| Formula | Space group | System | Theory | Remark | Result |
|---|---|---|---|---|---|
| CH₃CH₂CH₃(ads) → CH₃CH₂CH₂(ads) + H(ads) on hexagonal MoSi₂(101̄1) (Si termination) | - | - | rev-vdW-DF2 | - | r(C···H) of the scissile bond in the transition structure 1.67 Å; absolute value of the transition-state imaginary frequency, frozen slab 593 cm⁻¹; net Bader charge of the adsorbate at the transition state -0.46 e; ΔZPE‡ (forward) -0.15 eV |
| Ni₂Al₃ | P3̄m1 | O at a vacancy trap on the Al sublattice, the lowest of the inequivalent Al sites, O next to 3 Al, one Ni atom moved from its own site to a site of Al | r2SCAN+rVV10 on rescaled r2SCAN geometries | not checked against measurements; includes the vacancy's move to another kind of site | interstitial O–vacancy binding energy without zero-point correction (positive = attractive) 0.77 eV; vacancy trap binding energy for the oxygen interstitial (attraction positive, r2SCAN ZPVE included) 0.77 eV |
| amorphous silicon oxycarbide with 9% C and no H (modelled as Si42C10O64) | - | reaction Si-O + H2 → Si-H + H-O of one molecule with one Si-O bond, at one 1.61 Å bond picked as typical, with the attacked Si bonded to 4 O, and the leaving O to 2 Si at an angle of 129° to the bond | PBE0-D3(BJ) on r2SCAN+rVV10 geometries | the same calculation in r2SCAN+rVV10 missed its lab check on reaction energies; the glass is a bond-switching model; the attacked bond doesn't fully break | energy change on reaction, starting from the free gas and the gas-free glass (negative when favoured) 1.35 eV |
| glassy InGaZnO₄ | - | O atom (bonded to 2 In and 1 Ga; to 2 In, 1 Ga and 1 Zn without the defect; 2.59 Å from the defect) at an O vacancy (charge 0; the missing O was bonded to 2 In, 1 Ga and 1 Zn; nearest metals In at 2.1 Å, Zn at 2.2 Å, In at 2.3 Å, Ga at 2.4 Å and Zn at 3.3 Å) | LAK on r2SCAN geometries | such values missed their lab check; a learned potential made the glass; the sign means little, as η is near 1 | ¹⁷O QCC (C_Q) 2.91 MHz |
| O(2×2)/Ru(0001) surface with hcp-site O at 1/4 ML coverage | - | Mo atom (in Cl4Mo; bonded to 4 Cl, and to 3 Ru of the surface) of reacted MoCl5 (split into Cl4Mo (on Ru) and Cl (on Ru)), coverage 0.99 per nm² | r2SCAN ΔSCF on r2SCAN+rVV10 geometries | its lab check passed, but had no case like this; its calibration, in a metal, may not carry over; other products may be lower; less sure for a transition metal in a compound | Fermi-referenced Mo 3d5/2 XPS binding energy calibrated to a single measured peak 228.65 eV |
| homogeneous gas reaction in which TaBr₅ and BH₃ swap ligands to yield TaHBr₄ and BH₂Br | - | - | r2SCAN-D4//ωB97X-D3(BJ) | not checked against measurements | reaction enthalpy ΔH_r (298 K) 25.5 kJ/mol |
| bare (1̄11) surface of monoclinic HfO₂ | - | reaction Hf* + 4 Hacac(g) → Hf vacancy holding 4 H + Hf(acac)4(g) at a top Hf atom (originally bonded to 6 O), 1.31 nm² cell | RPBE//r2SCAN+rVV10 | r2SCAN+rVV10 missed its lab check on which materials etch | overall reaction energy, normalized per atom removed -0.85 eV |
| Pd2Si | P-62m | free-standing 0.65 nm thick (11-20) film, 10 atomic layers, unlike faces with the top one Pd-terminated and cut 0.44 Å above the next Pd layer, 300 K, current along [1-100] | RPBE on rescaled r2SCAN geometries | not checked against measurements | ballistic Landauer conductance per width 3.57 G₀/nm; conductance per unit cross-section in the ballistic limit 0.421 ×10¹⁵ S/m²; conductance per unit cross section relative to bulk in the ballistic limit 1.19; CRTA conductivity divided by the bulk value at identical τ 0.728 |
| ZnF₂(110) carrying one additional ZnF₂ formula unit | - | reaction Zn(CH3)* + F* → ZnF(CH3)(g) at the added Zn atom (originally bonded to 5 F), 1.65 nm² cell | ωB97M-V//r2SCAN+rVV10 | not checked against measurements | etch product desorption energy 1.68 eV |
| face-centered cubic Al | - | Rh_Al center | PBEsol | this method missed its lab check | defect relaxation volume -9.4 Å³; slope of the defect formation energy versus biaxial strain in the (111) plane (tensile positive) 54 meV/%; dE_f/dε (uniaxial stress ∥ [100], tensile ε > 0) 14 meV/% |
| LiAl | Fd3̄m | V_Al center | PBEsol | not checked against measurements; its lowest form is Li vacancy plus Li on Al's site | association energy (positive means attraction) for Li vacancy and Li on Al's site -0.07 eV |
| bare monoclinic HfO₂(1̄11) substrate | - | ordered monolayer of the carboxylic acid C13H10O2 (R-COOH → RCOO* + H*, R = biphenyl-4-yl, H* on a surface anion), 4.58 molecules per nm², 2 per cell | BEEF-vdW on rev-vdW-DF2 geometries | this kind of calculation missed its lab check; such changes were mostly too negative | coating-induced work function change Δφ from the vacuum level shift under flat-band conditions -2.03 eV |